compound	system	functional	remark	singlet–triplet electronic energy gap (ES − ET) [eV]
gaseous MoCpCl(CO)	name: carbonylchloro(cyclopentadienyl)molybdenum	B2GP-PLYP-D3(BJ)//ωB97X-D3(BJ)	the singlet is spin-contaminated, so the true gap is probably about twice this	0.18
gaseous Ni(NH2)⁻	triplet, anion of: amidonickel	ωB97M-V//ωB97X-D3(BJ)	the singlet is spin-contaminated, so the true gap is probably about twice this; a ground state's spin is unsure	0.16
gaseous NbH4⁻	triplet, anion of: niobium tetrahydride	ωB97M-V//ωB97X-D3(BJ)	the singlet is spin-contaminated, so the true gap is probably about twice this	0.34
gaseous Ir(chd)⁻	triplet, anion of: (1,3-cyclohexadiene)iridium	r2SCAN-D4//ωB97X-D3(BJ)	-	0.26
gaseous WHCl4⁻	triplet, anion of: tetrachlorohydridotungsten	ωB97M-V//ωB97X-D3(BJ)	the singlet is spin-contaminated, so the true gap is probably about twice this	0.35
gaseous RhCp(PH3)	name: (cyclopentadienyl)(phosphine)rhodium	B2GP-PLYP-D3(BJ)//ωB97X-D3(BJ)	the singlet is spin-contaminated, so the true gap may differ much; a ground state's spin is unsure	0.07
gaseous TiCl3⁻	triplet, anion of: titanium trichloride	PBE0-D3(BJ)//ωB97X-D3(BJ)	the singlet is spin-contaminated, so the true gap is probably about twice this	0.29
gaseous Mo(NtBu)	name: (tert-butylimido)molybdenum	ωB97M-V//ωB97X-D3(BJ)	the singlet is spin-contaminated, so the true gap is probably about twice this; a ground state's spin is unsure	0.46
gaseous IrCl(CO)	name: carbonylchloroiridium	PBE0-D3(BJ)//ωB97X-D3(BJ)	the singlet is spin-contaminated, so the true gap is probably about twice this	0.25
gaseous Co(acac)2⁻	triplet, anion of: bis(acetylacetonato)cobalt	ωB97M-V//ωB97X-D3(BJ)	the singlet is spin-contaminated, so the true gap may differ much; a ground state's spin is unsure	0.17
gaseous MoCl2(NCMe)	name: (acetonitrile)dichloromolybdenum	B2GP-PLYP-D3(BJ)//ωB97X-D3(BJ)	the singlet is spin-contaminated, so the true gap is probably about twice this	0.30
gaseous MoCp(OH)2⁻	triplet, anion of: (cyclopentadienyl)dihydroxomolybdenum	r2SCAN-D4//ωB97X-D3(BJ)	-	0.19
gaseous IrF2⁻	triplet, anion of: iridium difluoride	B2GP-PLYP-D3(BJ)//ωB97X-D3(BJ)	the singlet is spin-contaminated, so the true gap is probably about twice this	0.45
gaseous Zr(NH2)⁻	triplet, anion of: amidozirconium	r2SCAN-D4//ωB97X-D3(BJ)	the singlet is spin-contaminated, so the true gap is probably about twice this	0.18
gaseous RuH3⁺	triplet, rearranged, cation of: ruthenium trihydride	PBE0-D3(BJ)//ωB97X-D3(BJ)	the singlet is spin-contaminated, so the true gap is probably about twice this	0.30
gaseous TiCl(OH)2⁻	triplet, anion of: chlorodihydroxotitanium	B2GP-PLYP-D3(BJ)//ωB97X-D3(BJ)	the singlet is spin-contaminated, so the true gap may differ much; a ground state's spin is unsure	0.17
gaseous ScCp	name: (cyclopentadienyl)scandium	r2SCAN-D4//ωB97X-D3(BJ)	the singlet is spin-contaminated, so the true gap is probably about twice this	0.19
gaseous As(SH)	name: (sulfanyl)arsenic	ωB97M-V//ωB97X-D3(BJ)	the singlet is spin-contaminated, so the true gap is probably about twice this	0.18
gaseous Si(SiCl3)⁻	triplet, anion of: (trichlorosilyl)silicon	ωB97M-V//ωB97X-D3(BJ)	the singlet is spin-contaminated, so the true gap is probably about twice this	0.30
gaseous IrCl2Br2⁻	triplet, anion of: dibromodichloroiridium	r2SCAN-D4//ωB97X-D3(BJ)	the singlet is spin-contaminated, so the true gap is probably about twice this	0.22